AM05 run on barium hafnium niobium oxide Ba2HfNbO6 (P4/mmm, No. 123), +6.75% [001]/[110] shear strain finished: N(E) within ~0.2 eV of EF = 0.213 states/eV per atom